First-principles data

antiperovskite ZnCNi₃ (in the MgCNi₃ lattice) was studied in PBEsol, where its net magnetic moment μ equals 0.0 Bohr magnetons per atom.

Within PBEsol, NiAg₉ (P6̄m2, No. 187) is found to have a net magnetic moment μ of 0.0 Bohr magnetons per atom.

Within PBEsol, Nd2AlGaO6 (R-3) (+1.5% biaxial strain in the (0001) plane) is found to have a density of states N(E) averaged over approximately EF ± 0.2 eV of 1.484 states/eV per atom, a degree of spin polarisation around EF of 100 %, a highest spin moment of any atom of 2.842 μ_B, a strain-induced change in total energy of 26.58 meV atom⁻¹ and a mean in-plane stress (negative in compression) of 6.276 GPa.

Ge7Si (P3m1) was studied in revPBE (remark: doubtful: it includes the strain energy of another functional's geometry), where its ΔHf equals 0.0 eV/atom.

As measured, unstrained TiO2 (rutile, P42/mnm) has a highest zone-centre phonon of 826 cm⁻¹ (single crystal, B2g mode). Within PBEsol, rutile titanium(IV) oxide (P4₂/mnm, No. 136) (+4.5% [100]/[001] shear strain) (remark: without LO-TO splitting) is found to have a highest-frequency Γ mode without LO–TO splitting of 794 cm^-1.

B₂NSb (C2/m, No. 12) was studied in r2SCAN+rVV10 (remark: doubtful: the cells may differ in a second way, such as a distortion that only some of them made, so their differences needn't come from the stated change), where its calculated density equals 5.064 g/cm^3, its average nearest-neighbor distance equals 1.695 Å and its mean Sb-site bond distance (CN = 3) equals 2.387 Å.

Fe4CoMn2Ni (R3m) was studied in LDA, where its net magnetic moment μ equals 1.4 Bohr magnetons per atom.

Within MACE-MPA-0 (machine-learned potential), Mg₂TiSnO₆ (R3, No. 146) is found to have a ΔHf of -2.6 eV/atom.